{"formula": "a-InGaZnO₄ (cooling rate 270 K/ps)", "case": "O atom (bonded to 1 In, 1 Ga and 1 Zn; 3.70 Å from the defect) at interstitial H (charge -1; as a hydroxyl; nearest metals Zn at 2.4 Å, Zn at 2.5 Å, In at 2.7 Å, In at 2.8 Å and Ga at 3.2 Å)", "xc": "LAK on r2SCAN geometries", "remark": "such values missed their lab check; a learned potential made the glass; metals trap two of the electrons, and in HSE06 such forms are almost never as stable as charge +1", "quadrupole coupling C_Q of ¹⁷O [MHz]": 4.24}
{"formula": "glassy In₂O₃", "case": "O atom (bonded to 3 In; 3.73 Å from the defect) at an O vacancy (charge 0; the missing O was bonded to 3 In; nearest metals In at 1.7 Å, In at 2.1 Å, In at 2.3 Å, In at 3.3 Å and In at 4.0 Å)", "xc": "HSE06 on r2SCAN geometries", "remark": "such values missed their lab check; a learned potential made the glass; the structure isn't a minimum in HSE06; it may ionize in a larger cell", "quadrupole coupling C_Q of ¹⁷O [MHz]": 4.71}